## In-Zn-O in the amorphous phase (In:Zn at. ratio 1:1), O atom (bonded to 2 In and 2 Zn at 2.00 to 2.13 Å), undefected host, quenched structure no. 6
HSE06 on r2SCAN geometries results
remark: such values missed their lab check; a learned potential made the glass
quadrupole coupling C_Q of ¹⁷O: 3.56 MHz

## amorphous form of InGaZnO₄, O atom (bonded to 2 Ga and 1 Zn; 3.83 Å from the defect) at an O vacancy holding one H (charge -1; as H on metal; the missing O was bonded to 2 In, 1 Ga and 1 Zn; nearest metals In at 1.8 Å, Zn at 1.9 Å, Ga at 2.3 Å, In at 2.6 Å and Zn at 3.0 Å)
r²SCAN results
remark: such values missed their lab check; a learned potential made the glass; it may ionize in a larger cell; metals trap two of the electrons, and in HSE06 such forms are almost never as stable as charge +1
quadrupole coupling C_Q of ¹⁷O: 5.68 MHz
field-gradient asymmetry η: 0.11

## In-Zn-O in the amorphous phase (In:Zn at. ratio 1:3), O atom (bonded to 1 In and 3 Zn; 3.98 Å from the defect) at interstitial H (charge -1; as a hydroxyl; nearest metals Zn at 2.5 Å, Zn at 2.6 Å, Zn at 2.7 Å, Zn at 2.7 Å and In at 2.9 Å)
LAK on r2SCAN geometries results
remark: such values missed their lab check; a learned potential made the glass; it may ionize in a larger cell; metals trap two of the electrons, and in HSE06 such forms are almost never as stable as charge +1; includes a lasting rearrangement of the glass
quadrupole coupling C_Q of ¹⁷O: -1.95 MHz

## amorphous 1:3:6 indium-gallium-zinc oxide, O atom (bonded to 1 Ga and 3 Zn; 3.29 Å from the defect) at interstitial H (charge -1; as a hydroxyl; nearest metals Zn at 2.5 Å, Ga at 2.5 Å, Zn at 2.5 Å, Ga at 2.7 Å and Zn at 3.0 Å)
LAK on r2SCAN geometries results
remark: such values missed their lab check; a learned potential made the glass; metals trap two of the electrons, and in HSE06 such forms are almost never as stable as charge +1; includes a lasting rearrangement of the glass
quadrupole coupling C_Q of ¹⁷O: 2.13 MHz

## amorphous form of In₂O₃, O atom (bonded to 3 In; to 4 In without the defect; 2.77 Å from the defect) at interstitial H (charge -1; as a hydroxyl; nearest metals In at 2.5 Å, In at 2.7 Å, In at 2.8 Å, In at 2.9 Å and In at 2.9 Å)
r²SCAN results
remark: such values missed their lab check; a learned potential made the glass; it may ionize in a larger cell; metals trap two of the electrons, and in HSE06 such forms are almost never as stable as charge +1; includes a lasting rearrangement of the glass
quadrupole coupling C_Q of ¹⁷O: 5.16 MHz
field-gradient asymmetry η: 0.10

## Ga-Zn-O in the amorphous phase (Ga:Zn at. ratio 1:1), O atom (bonded to 2 Ga and 1 Zn; 2.46 Å from the defect) at interstitial H (charge -1; as H on metal; nearest metals Zn at 1.6 Å, Ga at 1.8 Å, Zn at 2.4 Å, Ga at 3.0 Å and Zn at 3.1 Å)
r²SCAN results
remark: such values missed their lab check; a learned potential made the glass; usually not the lowest form at this charge
quadrupole coupling C_Q of ¹⁷O: 5.25 MHz
field-gradient asymmetry η: 0.72

## amorphous Ga-Zn oxide (Ga:Zn = 2:1), O atom (bonded to 3 Ga at 1.81 to 1.92 Å), defect-free, quenched sample 8
HSE06 on r2SCAN geometries results
remark: such values missed their lab check; a learned potential made the glass
quadrupole coupling C_Q of ¹⁷O: 6.12 MHz

## In-Zn-O in the amorphous phase (In:Zn at. ratio 5:1), O atom (bonded to 3 In and 1 Zn; 3.35 Å from the defect) at an O vacancy (charge +2; the missing O was bonded to 4 In; nearest metals In at 2.1 Å, In at 2.4 Å, In at 2.6 Å, In at 3.1 Å and In at 3.1 Å)
HSE06 on r2SCAN geometries results
remark: such values missed their lab check; a learned potential made the glass
quadrupole coupling C_Q of ¹⁷O: -2.07 MHz